{"formula": "Ga4La3Ni4", "sg": "No. 217", "case": "(211) facet", "xc": "r²SCAN", "H adsorption energy (r2SCAN) [eV]": -1.06, "r²SCAN adsorption energy of CO [eV]": -2.455, "E_ads(H) − E_ads(CO) (r²SCAN) [eV]": 1.40}